* amorphous Al2O3 with 7.2 OH per nm², reaction [C5H7O2]* + MoOCl4 → Cl* + [C5H7O2]MoOCl3* at a full inhibitor layer of acetylacetone (enol) (bound by Hacac + OH* → C5H7O2* + H2O; 3.6 per nm²), 1.11 nm² cell, gas at 10 Pa: transition-state theory on optB88-vdW//r²SCAN+rVV10 (remark: not checked against measurements; a higher saddle may lie on the way; an unconfirmed saddle; one patch of a glass that a learned potential made; the adsorbed precursor is ionized, so this holds only at about one per cell; the slab has a lower form; with estimated vibrations) log10 of the forward rate constant from the adsorbed state (s⁻¹) at 400 °C -11.1